Within HSE06 on r²SCAN geometries, a recoiling B atom in BN (hexagonal BN structure, bonded to 3 N, 192-atom cell at 0 K, at r2SCAN+rVV10's lattice, kicked along [1 -0.49 -0.51 -0.02], 31° from pointing at a bonded neighbour, on a line that passes 0.1 Å from the B atom 2.5 Å ahead, one trajectory after a recoil of 67.5 eV) (remark: not checked against measurements) is found to have a potential energy over the perfect crystal's (at the trajectory's highest frame) of 50.28 eV.
Within TASK on r²SCAN geometries, the P-4m2 phase of InAlP2 with beryllium substituted for 3.12% of its indium atoms (3.4×10²⁰ dopants per cm³) (non-SOC calculation, ordered alloy host at its undoped r2SCAN lattice constants, periodic neutral impurity array) (remark: not checked against measurements) is found to have a number of free holes per dopant of 1.
The etch step (*O)SiF3 + HCl(g) → *OH + SiClF3(g) (HCl breaking the last Si-O back bond; once the site has reacted with 2 HF) on a-SiO2 (4.1 F/nm²) (initial d(Si-F) = 1.56, 1.57, 1.57 Å and d(Si-O) = 1.60 Å at the reacting Si, 1.60 Å bond broken, cell area 1.45 nm²) was studied in rev-vdW-DF2//r²SCAN+rVV10 (remark: not checked against measurements; one patch of a glass that a learned potential made; one site of one small amorphous model; the surface is metastable, as it has a lower form), where its adsorption energy before reaction (negative if bound) equals -0.21 eV, its reaction energy (from the separated reactants to the separated products) equals 0.39 eV, its reaction energy (from the separated reactants to the adsorbed products, before desorption) equals 0.13 eV and its desorption energy of the gaseous product equals 0.27 eV.
an added helium atom in amorphous Ta2N (in one cell, at the highest saddle of the easiest endless path, with nearby atoms Ta 1.91, Ta 1.95, N 2.13, Ta 2.21 Å away) was studied in DFT-r2SCAN (remark: a learned potential made the glass), where its Bader charge of He equals -0.16 e, its rough partial volume of He equals 5.7 Å³ and its largest displacement of a host atom (one of Ta) equals 0.49 Å.